First-principles data

hexagonal La2O3 (P-3m1), Nb on La's site / r2SCAN (remark: this charge state isn't settled) / closest niobium–oxygen distance, charge state +3: 1.89 Å / Nb displacement from the ideal lattice site, charge state +3: 0.41 Å / closest niobium–oxygen distance, charge state 0: 1.97 Å / Nb displacement from the ideal lattice site, charge state 0: 0.54 Å